Computed values

compound, symmetry, system, functional, remark, result
orthorhombic Cu4PdLi, "Pmma, #51", -, DFT (r2SCAN), -, density 8.40 g/cm³; energy above competing phases 15 meV/atom; cohesive energy 3.67 eV/atom; states at Fermi level 0.28 per eV per atom
triclinic SnSbSF3, "P1, #1", "gap: HSE06, wavelength: 589, thickness: 500", "r2SCAN with spin-orbit coupling, by independent particles and with the shift to HSE06's gap, at long wavelengths", -, long-wave refractive index by independent particles with spin-orbit coupling 2.07; long-wave birefringence by independent particles with spin-orbit coupling 0.184
rhombohedral YCaSe2, "R-3m, #166", -, DFT (r2SCAN), -, energy of formation -2.15 eV per atom
Ti2H, Pmmm, -, DFT (r2SCAN), the magnetic order is undecided, net moment 0.00 μB per atom
trigonal CdAgTlSe2, "P3m1, #156", -, r2SCAN+rVV10, without LO-TO splitting, top optical phonon 156 cm⁻¹
HfFeC2, Amm2, -, DFT (r2SCAN), -, density 10.26 g/cm³; energy above competing phases 387 meV/atom; cohesive energy 6.72 eV/atom; states at Fermi level 0.32 per eV per atom
MgMn2Sb2, P-3m1, -, r2SCAN+rVV10, -, mean electron mass 0.67 electron masses
orthorhombic Cu3Sr2O5, "Immm, #71", -, rev-vdW-DF2, -, net moment 0.00 μB per atom
Na2InSn, P-6m2, -, r2SCAN+rVV10, -, volume 29.9 Å³ per atom
orthorhombic SiCH2Br2, "Ama2, #40", -, r2SCAN+rVV10, -, density 2.95 g/cm³; energy above competing phases 15 meV/atom; cohesive energy 3.88 eV/atom
monoclinic phosphorus oxynitride, "Cc, #9", -, DFT (PBEsol), -, theoretical band gap 5.02 eV
tetragonal InZn2N2F, "I-4m2, #119", -, hybrid DFT (HSE06), -, theoretical band gap 1.63 eV
CuSiSe2I, Pmn21, -, r2SCAN+D4, -, theoretical band gap 0.10 eV
Al4Sb2O9, Pbam, -, hybrid DFT (HSE06), -, theoretical band gap 4.12 eV
trigonal Rh3SBr7, "P3m1, #156", -, hybrid DFT (HSE06), -, theoretical least direct gap 2.18 eV
ScAlO3 perovskite, Pnma, -, G0W0@r2SCAN, -, least direct gap by G0W0 from r2SCAN 7.82 eV; excess of the least direct gap over the band gap by G0W0 from r2SCAN 0.15 eV